First-principles data

* VSTe in P3m1: DFT-r2SCAN density of states within about 0.2 eV of the Fermi level 0.632 states/eV per atom, spin polarisation near the Fermi level 75.25 %, largest spin moment on one atom 1.538 μB
* Sb2Al2N3P in P3m1: WC density of states within about 0.2 eV of the Fermi level 0.349 states/eV per atom
* ordered Ti2P0.5As0.5Bi in P2/m: DFT-r2SCAN density of states within about 0.2 eV of the Fermi level 0.608 states/eV per atom
* Mg2ScIn in P4/mmm: DFT-HSE06 density of states within about 0.2 eV of the Fermi level 0.434 states/eV per atom, mean Fermi velocity 6.824 10⁵ m/s, shear modulus (Hill average) 27.04 GPa, Young's modulus (Hill average) 69.71 GPa, elastic constant C11 75.33 GPa, elastic constant C12 66.19 GPa
* AuInPd2 in P4/mmm: DFT-r2SCAN density of states within about 0.2 eV of the Fermi level 0.282 states/eV per atom
* Hf2ZrN in Cmmm, uniaxial [010] strain of +2.4%, laterally clamped: WC density of states within about 0.2 eV of the Fermi level 0.484 states/eV per atom, mean Fermi velocity 3.634 10⁵ m/s
* BaPd2P4 in I4/mmm: BEEF-vdW density of states within about 0.2 eV of the Fermi level 0.265 states/eV per atom
* Ba2Au in P-3m1: vdW-DF2 density of states within about 0.2 eV of the Fermi level 0.892 states/eV per atom, mean Fermi velocity 4.061 10⁵ m/s, shear modulus (Hill average) 5.80 GPa, Young's modulus (Hill average) 15.08 GPa, elastic constant C11 23.91 GPa, elastic constant C12 7.88 GPa
* Hf2ZnN in P6_3/mmc, P = 6 GPa: DFT-HSE06 density of states within about 0.2 eV of the Fermi level 0.270 states/eV per atom
* Ti2Si in Immm: rSCAN density of states within about 0.2 eV of the Fermi level 0.639 states/eV per atom, mean Fermi velocity 2.903 10⁵ m/s
* TiMo2TaSi4 in Pmm2, uniaxial strain ε = -3% along [010]: HISS density of states within about 0.2 eV of the Fermi level 0.338 states/eV per atom, energy relative to the unstrained cell 11.53 meV/atom, uniaxial stress, positive in tension -6.261 GPa
* LaAgTe in P4/nmm, uniaxial strain ε = -0.75% along [100]: DFT-r2SCAN density of states within about 0.2 eV of the Fermi level 0.229 states/eV per atom, energy relative to the unstrained cell 0.241 meV/atom, uniaxial stress, positive in tension -0.322 GPa
* V2MoAl in P4_2/mmc: SCAN+rVV10 density of states within about 0.2 eV of the Fermi level 1.189 states/eV per atom
* ordered Nb0.5Ta0.5W0.5Mo0.5 in Cmm2: r²SCAN+SOC density of states within about 0.2 eV of the Fermi level 0.690 states/eV per atom, mean Fermi velocity 5.668 10⁵ m/s
* TiVNb2N2 in Imm2: DFT-HSE06 density of states within about 0.2 eV of the Fermi level 0.457 states/eV per atom
* PdMgSn in F-43m: r²SCAN+D3(BJ)-ATM density of states within about 0.2 eV of the Fermi level 0.409 states/eV per atom, mean Fermi velocity 10.38 10⁵ m/s
* ScRhNiIn in F-43m: WC density of states within about 0.2 eV of the Fermi level 0.767 states/eV per atom, mean Fermi velocity 4.074 10⁵ m/s
* LaTiN2 in R-3m: r²SCAN-L density of states within about 0.2 eV of the Fermi level 0.318 states/eV per atom, mean Fermi velocity 5.970 10⁵ m/s
* MoV2N in P4/nmm: MN12-L density of states within about 0.2 eV of the Fermi level 0.591 states/eV per atom
* PdMn3B2 in Fmm2: r²SCAN+rVV10 density of states within about 0.2 eV of the Fermi level 0.693 states/eV per atom, spin polarisation near the Fermi level -38.57 %, largest spin moment on one atom 3.224 μB
* IrAg3 in Cmmm: DFT (LDA) density of states within about 0.2 eV of the Fermi level 0.677 states/eV per atom, mean Fermi velocity 4.174 10⁵ m/s
* Hf2CB in I4_1/amd: DFT-r2SCAN density of states within about 0.2 eV of the Fermi level 0.313 states/eV per atom
* Ta2W2Al in I4/mmm: DFT-HSE06 density of states within about 0.2 eV of the Fermi level 0.592 states/eV per atom
* PdAuSn4 in P4/mmm: WC density of states within about 0.2 eV of the Fermi level 0.452 states/eV per atom
* NbTiCN in P2/m: DFT-r2SCAN density of states within about 0.2 eV of the Fermi level 0.334 states/eV per atom
* Pt2Pd3 in I4/mmm, +1.5% biaxial strain in the (110) plane, other dimensions held: rev-vdW-DF2 density of states within about 0.2 eV of the Fermi level 2.009 states/eV per atom
* Ti3Se2S4 in C2/m, P = 4 GPa: BEEF-vdW density of states within about 0.2 eV of the Fermi level 0.230 states/eV per atom
* NbMnRuIr in F-43m, +1% isotropic strain within the (111) plane: HSE12s density of states within about 0.2 eV of the Fermi level 0.108 states/eV per atom, spin polarisation near the Fermi level 2.06 %, largest spin moment on one atom 4.423 μB, energy relative to the unstrained cell 4.293 meV/atom, mean in-plane stress, positive in tension 4.549 GPa
* NbCo2Zn in Fm-3m: DFT (LDA) density of states within about 0.2 eV of the Fermi level 0.993 states/eV per atom, mean Fermi velocity 2.069 10⁵ m/s, largest spin moment on one atom 0.003 μB
* HfTiO in P3m1, lattice fixed to that of HfZrO: DFT-r2SCAN density of states within about 0.2 eV of the Fermi level 0.319 states/eV per atom, mean Fermi velocity 4.636 10⁵ m/s
* TaPd2 in Immm, -1.5% biaxial strain in the (100) plane: DFT-PBEsol density of states within about 0.2 eV of the Fermi level 0.574 states/eV per atom, mean Fermi velocity 5.073 10⁵ m/s, energy relative to the unstrained cell 7.282 meV/atom, mean in-plane stress, positive in tension -4.940 GPa
* VIr2Rh in P4/mmm, +1% isotropic strain within the (110) plane: DFT-PBEsol density of states within about 0.2 eV of the Fermi level 0.553 states/eV per atom, mean Fermi velocity 4.779 10⁵ m/s, energy relative to the unstrained cell 6.051 meV/atom, mean in-plane stress, positive in tension 7.004 GPa